At the r2SCAN level, a (001)-oriented tetragonal FeSnRuO$_6$ surface (P4$_2$nm) (top layer SnO$_2$, then RuO$_2$) shows a work function of 5.13 eV.

At the r2SCAN level, a (110)-oriented tetragonal Cr$_5$Ge$_3$ surface (I4/mcm) (top layer Cr$_2$Ge, then 2 Cr) shows a work function of 4.46 eV.

According to r2SCAN, a (101)-oriented orthorhombic ScNiSi surface (Pnma) (top layer Sc$_2$Si, then Ni) has a work function of 3.34 eV.

According to r2SCAN, a (001)-oriented orthorhombic NpSi surface (Cmcm) (top layer Si, then 2 Np) has a work function of 4.01 eV.